At the HSE06 level, a Ga dangling bond with three N back-bonds plus an added H atom near the interface between SiO2 and the polar faces of Al0.25Ga0.75N (0.6 Å into the Al0.25Ga0.75N from interface 1, the metal face, (0001), of Al0.25Ga0.75N against SiO2) (remark: one site in one model; a lower structure may be missing; not checked against measurements) shows a binding energy (positive if bound) relative to interstitial H 4.8 Å into the Al0.25Ga0.75N (Fermi level at mid-gap of Al0.25Ga0.75N) of 0.62 eV and a binding energy (positive if bound) relative to interstitial H 4.8 Å into the Al0.25Ga0.75N (Fermi level at the CBM of Al0.25Ga0.75N) of 2.17 eV.